Task: estimate the EV93 result for a film, in (0001) orientation, of rhodium (≈13 Å thick, Rh → Ru substitution at the outermost Rh sites).
Answer: work function φ 4.51 eV

Task: estimate the PBEsol result for the (110) face of Zn2Pd3Ti (#123) (8.1 Å thick).
Answer: work function φ 4.49 eV

Q: What does r2SCAN give for the (001) face of lacunar spinel V4GeSe8 (15.1 Å thick)?
A: The work function φ is 4.71 eV.

Task: estimate the r2SCAN result for the (100) surface of PuCu2Si2 (I4/mmm) (3.9 Å film) (remark: not the ground state).
Answer: work function φ 3.92 eV

Q: What does HISS give for the (001) face of InCuAu3 (#14) (16.6 Å thick)?
A: The work function φ is 4.58 eV.

Task: estimate the PBEsol result for the (101) surface of PrZnSbO (P4/nmm) (7.5 Å film).
Answer: work function φ 3.86 eV

Q: What does PBEsol give for a film, in (010) orientation, of Co6TaTi5 (~12 Å thick ({110} of the parent cubic lattice), outermost Co replaced by Pt) (remark: doubtful)?
A: The work function φ is 4.29 eV.

Task: estimate the PBEsol result for the (10-10) face of heazlewoodite-type trinickel diselenide (6.9 Å thick).
Answer: work function φ 4.99 eV

Task: estimate the HISS result for the (11-20) face of YSiO (#166) (9.4 Å thick).
Answer: work function φ 3.56 eV

Task: estimate the mBEEF result for a neutral Mo-on-S antisite defect (Mo_S) (next to 2 Mo and 1 W) in a sheet of MoWZrS6 (27-atom supercell) (remark: doubtful).
Answer: work function φ 5.99 eV

Task: estimate the HSE06 result for the (010) surface of HfTiMo2N4 (C2/m) (5.8 Å film).
Answer: work function φ 2.98 eV

Q: What does HSE06 give for a film, in (010) orientation, of Bi7La3 (thickness t ≈ 13 Å)?
A: The work function φ is 3.42 eV.

Task: estimate the PBEsol result for the (100) face of Pd5Pt (#12) (6.7 Å thick).
Answer: work function φ 5.47 eV

Task: estimate the r2SCAN result for the (11-20) face of ZrSc3 (#187) (6.5 Å thick).
Answer: work function φ 3.12 eV

Task: estimate the HSE06 result for the (010) face of Ag3TeSe4 (#31) (14.5 Å thick).
Answer: work function φ 5.71 eV

Q: What does PBEsol give for the (100) face of OsK2RbO4 (#119) (15.8 Å thick)?
A: The work function φ is 3.37 eV.